Within DFT-r2SCAN, a Ga dangling bond (backed by three As) near the interface of HfO2 on GaAs(110) (1.0 Å into the GaAs from interface 1, the upper (110) face of GaAs against HfO2, total charge 0, reaction: Ga• + H2 → Ga-H + H) (remark: one path at one site in one model; not checked against measurements) is found to have a reaction energy from separated reactants to separated products of 1.52 eV.
Within RPBE on rescaled rev-vdW-DF2 geometries, I in place of one Si atom 0.6 Å below the Si-terminated hexagonal MoSi2(10-11) surface (I relaxes off the site) (remark: the same calculation in rev-vdW-DF2 missed its lab check on pure metals) is found to have a substitution energy (I taken from gaseous HI minus ½ H2, Si returned to solid Si) of -0.08 eV and a segregation energy (from the like site 4.5 Å deep, negative if this site is favored) of -5.09 eV.
The band of the bend of CH bonded to two C and Hf (mixed with the C-C stretch of CH bonded to two C and Hf; the 2nd highest in wavenumber of 5 such; 2 modes per cell) at the reacting site before the step O-Hf(C5H5)(OH)2* + H2O → O-Hf(OH)3* + CpH (earlier: HfCp(NMe2)3 binds at O-H and loses NMe2 as HNMe2, then H2O replaces the grafted group's NMe2 with OH, releasing HNMe2 (twice)) on α-cristobalite SiO2(101) surface with 4.9 single silanol groups per nm² (cell area 1.6 nm²) was studied in r2SCAN+rVV10 (remark: not checked against measurements), where its infrared intensity (per cell, field normal to the surface) equals 6.5 km/mol.
the reaction Pt(acac)2(g) + 6 HCOOH(g) → Pt(s) + 16 CO(g) + 13 H2(g) (acac: acetylacetonate) was studied in ωB97M-V with measured sublimation enthalpies (remark: this method missed its lab check), where its reaction enthalpy at 298 K equals 12.12 eV.
Au at an interstitial site in zircon-type HfSiO4 (most stable configuration on the diffusion path) was studied in DFT-r2SCAN (remark: a rival form or path lies close; not checked against measurements), where its relaxation volume (charge -1, Fermi level at the valence band top) equals 15.1 Å³ and its relaxation volume (charge -1, Fermi level at the conduction band bottom) equals 11.1 Å³.
Within ωB97M-V//ωB97X-D3(BJ) (ωB97X-V for some structures), the ligand-exchange channel of the gas-phase W(CH3)6 + SiH3N(CH3)2 reaction leading to W(N(CH3)2)(CH3)5 + SiH3CH3 (remark: not checked against measurements) is found to have a reaction enthalpy at 298 K of -66.1 kJ/mol, a Gibbs energy of reaction at 100 °C and 1 bar of -58.2 kJ/mol, a Gibbs energy of reaction at 200 °C and 1 bar of -55.9 kJ/mol, a Gibbs energy of reaction at 300 °C and 1 bar of -53.5 kJ/mol and a Gibbs energy of reaction at 400 °C and 1 bar of -51.2 kJ/mol.
The reaction O-H* + SiH2Cl2 → O-SiH2Cl* + HCl (first ligand exchange) on chlorinated α-Al2O3(0001), 5.1 Cl (terminal) and 5.1 OH (bridging) per square nanometre (1.37 nm² supercell) was studied in RPBE//r2SCAN+rVV10 (remark: not checked against measurements), where its adsorption energy before reaction (negative if bound) equals 0.46 eV, its reaction energy (from the separated reactants to the separated products) equals 2.52 eV, its reaction energy (from the separated reactants to the separated products, at the best site found) equals 2.04 eV, its reaction energy (from the separated reactants to the adsorbed products, before desorption) equals 2.81 eV and its desorption energy of the gaseous product equals -0.29 eV.
Within ωB97X-D3(BJ), the gas-phase reaction RuCp2 + Si(OH)(OSiH3)3 → RuCp(OH) + Si(OSiH3)3(cyclo[CHCHCHCHCH]) (second reactant: a molecular model of a lone silanol; surface modeled: silica) (remark: another of the model's groups binds in the highest saddle, which may lie too low) is found to have a transition-state entropy at 298 K and 1 bar (relative to the separated reactants, singlet path, step 1 of 2) of -222.9 J/(mol K) and a zero-point contribution to the transition-state enthalpy (relative to the separated reactants, singlet path, step 1 of 2) of 4.6 kJ/mol.
Ru on Se's site in free-standing monolayer 2H-MoSe2 was studied in DFT-HSE06 (remark: such sites, shapes and spins missed their lab check), where its net spin moment (charge -1) equals 1 μB, its distance from the Ru atom to its nearest neighbour, Mo (charge -1) equals 2.32 Å and its Bader charge of the Ru atom (charge -1) equals -0.20 e.
Within r2SCAN+rVV10 on r2SCAN geometries, an extra In atom in amorphous Ga2O3 (Fermi level at mid-gap) (remark: not checked against measurements; a learned potential made the glass) is found to have a most stable charge state of 3 e.
interstitial H near the SiO2/Si0.75Ge0.25(110) interface, with the Si0.75Ge0.25 strained to Si (z = 9.4 Å into Si0.75Ge0.25 from interface 2, at charge +1 1 Ge and 1 Si neighbours, at charge -1 1 Si neighbours) was studied in DFT-HSE06 (remark: one site in one model; includes a wider rearrangement of the stack; its depth differs with its charge; this method missed its lab check), where its transition level above valence band of Si0.75Ge0.25 (+1/-1) equals 0.51 eV, its transition level below conduction band of Si0.75Ge0.25 (+1/-1) equals 0.38 eV, its transition level above valence band of amorphous SiO2 (+1/-1) equals 4.36 eV and its transition level below conduction band of amorphous SiO2 (+1/-1) equals 3.11 eV.
Within DFT-r2SCAN, an O atom (bonded to 4 In; 2.58 Å from the defect) at an O vacancy (charge 0; the missing O was bonded to 4 In; nearest metals In at 1.8 Å, In at 1.9 Å, In at 2.2 Å, In at 2.9 Å and In at 3.5 Å) in non-crystalline In2O3 (remark: such values missed their lab check; a learned potential made the glass; it may ionize in a larger cell) is found to have a quadrupole coupling C_Q of ¹⁷O of 3.01 MHz and a field-gradient asymmetry η of 0.64.
the reaction Al(CH3)2Cl* → Al(CH3)Cl* + CH3* on Al-terminated γ-TiAl(110) precovered with 6.6 I per nm² (surface cell area 1.37 nm²) was studied in harmonic transition-state theory on rev-vdW-DF2 (remark: this method missed its lab check on clean surfaces' barriers; the surface itself rearranges; the layer rearranges into a higher form than its reference, and a lower one may exist; an adsorbed state may be short-lived; the saddle has no imaginary mode on a rigid slab; may include a further rebuilding of the surface; may be too fast, as any rise to the separated fragments isn't counted), where its log10 of the forward rate constant in s⁻¹ (200 °C) equals -10.5, its log10 of the forward rate constant in s⁻¹ (300 °C) equals -6.8 and its log10 of the forward rate constant in s⁻¹ (400 °C) equals -4.2.
Within DFT-r2SCAN, O at an interstitial site in CoSi2 (space group Fm-3m) (a further low-energy site, O surrounded by 2 Si and 2 Co, offset 1.33 Å from the closest undisplaced Si position) is found to have a Bader charge of O of -1.64 e and a Bader volume of O of 10.0 Å³.
Within RPBE//r2SCAN+rVV10, the reaction Zr(SCH3)3* + F* + CH3SH(g) → Zr(SCH3)4* + HF(g) at a top Zr atom (originally bonded to 6 F; already out on the surface, 6.4 Å from its lattice site) on surface-fluorinated monoclinic ZrO2(-111) (F coverage: 18.0 atoms/nm²) (rebuilt surface structure, A_cell = 1.33 nm²) (remark: not checked against measurements; a state may be metastable; includes a rearrangement of the surface; the surface has many rebuilt forms, and lower ones may exist; the surface is metastable, as it has a lower form) is found to have a reaction energy of the ligand's uptake of 1.06 eV.
Within rev-vdW-DF2, CH3OH adsorbed on the Al-terminated NiAl(100) surface (remark: this method missed its lab check) is found to have an adsorption energy (negative if bound) of -1.03 eV and a formation energy (against CH4(g), H2O(g) and H2(g)) of 0.14 eV.
Within harmonic transition-state theory on rev-vdW-DF2, CH3OH* → CH3O* + H* on Ru(0001) with 1.9 nm⁻² of preadsorbed 1,3-cyclohexadiene (1.59 nm² cell, chd: 1,3-cyclohexadiene) (remark: this method missed its lab check on clean surfaces' barriers; any barrier to entering the layer is left out) is found to have a log10 of the reaction probability per collision from the gas (300 °C, if the layer doesn't block it) of -1.5.
Within DD-PBE0 on HSE06 geometries, the complex formed by a Ge substitutional on Al and a vacant N site in wurtzite AlN (charge +1, spin 1/2, about Cs symmetry, nucleus: Al with 4 N at 1.88 to 1.90 Å, 6.17 Å from the atom with the most spin, mean of 2 alike) (remark: the isotropic part lacks core polarization) is found to have an isotropic ²⁷Al hyperfine coupling a of 11.3 MHz and an axial ²⁷Al hyperfine coupling b (A∥ = a + 2b) of 1.32 MHz.
the reaction SiHCl3* → SiHCl2* + Cl* on Si-terminated PtSi(011) (axes b < a < c) precovered with 3.8 CH3 per nm² (1.58 nm² cell) was studied in harmonic transition-state theory on optB88-vdW//rev-vdW-DF2 (remark: the same calculation in rev-vdW-DF2 missed its lab check on clean surfaces' barriers; the saddle is mainly another motion than the bond's breaking), where its log10 of the forward rate constant in s⁻¹ (200 °C) equals 6.4, its log10 of the forward rate constant in s⁻¹ (300 °C) equals 7.3, its log10 of the forward rate constant in s⁻¹ (400 °C) equals 8.0, its log10 of the backward rate constant in s⁻¹ (300 °C, per site at unit coverages) equals -4.2 and its log10 of the reaction probability per collision from the gas (300 °C, if the layer doesn't block it) equals -3.6.
Within DFT-HSE06, a Ta substitutional on Zr in monoclinic ZrO2 (charge 0, spin 1/2, about C1 symmetry, nucleus: O with 3 Zr at 2.17 to 2.25 Å and 1 Ta at 2.23 Å, 2.23 Å from the atom with the most spin) is found to have an isotropic ¹⁷O hyperfine coupling a of 2.53 MHz, an axial ¹⁷O hyperfine coupling b (A∥ = a + 2b) of -1.72 MHz, a quadrupole coupling eQVzz/h of ¹⁷O of -1.43 MHz, a field-gradient asymmetry η of 0.25, a net spin on the atom (in its Voronoi cell) of 0.026 electrons and a net p spin on the atom (in its PAW sphere) of -0.001 electrons.
a free-standing (0001) film of 4 cation layers cut from hexagonal (P-3m1) La2O3 ((2×2) cell, 3 × NH substituting O on each face per 53 Å² cell, indexed on a 3.9 × 3.9 × 6.1 Å cell) was studied in LDA on r2SCAN+rVV10 geometries (remark: not checked against measurements; sensitive to the arrangement of H), where its magnitude of the difference between its faces' vacuum levels equals 0.00 eV.
Within dielectric-dependent r2SCAN hybrid on r2SCAN geometries, Cr_Ge at the perfect screw dislocation in Ge (space group Fd-3m) (Burgers vector 1/2⟨110⟩, line along ⟨110⟩, core structure: glide set, reconstructed with a double period, one defect per 16.1 Å of line) (remark: the same calculation in r2SCAN missed its lab check in Si; an electronic state is unsure) is found to have a binding energy to the dislocation (positive if they attract, charge -1) of 1.23 eV.
Within rev-vdW-DF2, Br adatom on Si-terminated Mo3Si(110) at an Si precoverage of 17.7 nm⁻² (surface cell area 1.35 nm²) (remark: the search may have missed a lower arrangement of the layer) is found to have a net Bader charge on the adsorbate of -0.63 e, a work function change on adsorption of 0.31 eV and a highest harmonic wavenumber of the adsorbate of 185 cm-1.
Within HSE06 on r2SCAN geometries, a Ga atom (bonded to 4 O at 1.80 to 1.89 Å) in gallium zinc oxide (amorphous, 1 Ga per 1 Zn) (no defects, quench #8) (remark: such values missed their lab check; a learned potential made the glass) is found to have a quadrupole coupling C_Q of ⁷¹Ga of -17.6 MHz.